DFT results

According to transition-state theory on ωB97M-V//r2SCAN+rVV10, the reaction Si(nBu)(OH)3 → C4H11O3Si* + H* (by O-H scission, opening one of the surface's Si-O bonds; Si(nBu)(OH)3 = butyltrihydroxysilane) on methylated amorphous SiO2 as a model for SiOCH, with 2.8 Si–CH3 nm⁻² and 1.4 OH nm⁻² (10 Pa gas pressure, 1.45 nm² cell) (remark: r2SCAN+rVV10 missed its lab check on sticking probabilities; one patch of a glass that a learned potential made; the slab may have a lower form) has an Arrhenius activation energy at 250 °C, relative to the adsorbed state of 0.87 eV, a log10 of the first-order rate constant for reaction of the adsorbed species, in s⁻¹, at 250 °C of 4.1, a decadic logarithm of the reverse reaction rate constant, k in s⁻¹, at 250 °C of 0.2 and a log10 of the site-normalized forward reaction rate in s⁻¹ at 250 °C, treating the reaction as irreversible of -1.2. At the transition-state theory on HSE06-D3(BJ)//r2SCAN+rVV10 level, the reaction RuCpEt(CO)2 → RuC9H10O2* (in which the surface's Si-N bond parts; RuCpEt(CO)2 = dicarbonyl(cyclopentadienyl)(ethyl)ruthenium) on NH2/NH-terminated amorphous Si3N4 (4.3 NH2/nm², 4.3 NH/nm²) (10 Pa gas pressure, 1.16 nm² cell) (remark: r2SCAN+rVV10 missed its lab check on sticking probabilities; its edge-sharing tetrahedra may be unusually reactive; one patch of a glass that a learned potential made; the slab has a lower form) shows an Arrhenius activation energy at 250 °C, relative to the adsorbed state of 1.16 eV, a log10 of the first-order rate constant for reaction of the adsorbed species, in s⁻¹, at 250 °C of 0.0, a decadic logarithm of the reverse reaction rate constant, k in s⁻¹, at 250 °C of 1.0 and a log10 of the site-normalized forward reaction rate in s⁻¹ at 250 °C, treating the reaction as irreversible of -5.9.